| crystal | space group | case | functional | remark | result |
|---|---|---|---|---|---|
| NbN | P-6m2 | Y on Nb's site | optB86b-vdW on r²SCAN geometries | not checked against measurements | dissolution energy of Y with elemental bulk Y and Nb as reference states 1.12 eV |
| polar orthorhombic (Pca21) HfO2 with Ti on 12.5% of the cation sites | - | ε_xx = ε_yy = +2% referred to the polar phase's (001) plane, this phase's own lowest-energy orientation, one SQS realization, Hf28Ti4O64 | r²SCAN+rVV10 | - | volume per cation site 33.33 Å^3; in-plane film stress, averaged over the two in-plane directions (tensile > 0) 4.4 GPa |